Task: estimate the r²SCAN result for intermetallic VNi7 [#225] (biaxially strained by +1% in the (001) plane) (remark: doubtful).
Answer: DOS near EF (about ±0.2 eV) 0.933 states/eV per atom, spin polarisation of the electronic states near the Fermi level -76.81 % and maximum atom-resolved spin moment 0.996 Bohr magnetons

Task: estimate the rVV10 result for CdI2-type silicon(IV) sulfide.
Answer: theoretical smallest valence-to-conduction band gap at the same k-point 1.892 eV

Q: What does HSE give for Ga4AsBi3 [#215]?
A: The DOS near EF (about ±0.2 eV) is 0.023 states/eV per atom.

Q: What does r2SCAN+D3(BJ)-ATM give for C5H6N2S5 [P-1] (remark: without LO-TO splitting)?
A: The maximum zone-center phonon frequency (no LO-TO splitting) is 3359 1/cm.

Q: What does r²SCAN give for CaIrAl4Si2 [P4/mmm] (+3.6% shear strain between [100] and [001])?
A: The DOS near EF (about ±0.2 eV) is 0.186 states/eV per atom, the energy difference ΔE with respect to the unstrained lattice is 4.615 meV per atom and the shear component of the stress tensor is 2.273 GPa.

Task: estimate the GGA-PBEsol result for intermetallic NbPtCo2 [#38].
Answer: atomic volume 13.0 Å³ per atom

Q: What does HSE06+D3(BJ) give for C7H6ClNO4S [P-1] (-1.5% uniaxial strain along [001]) (remark: doubtful: the cell may not be fully relaxed)?
A: The theoretical band gap Eg is 3.62 eV.

Task: estimate the GGA-PBEsol result for BaCdO2 (barium cadmium oxide) [#129] (remark: doubtful).
Answer: reciprocal of the direction-averaged inverse hole effective mass 1.042 m0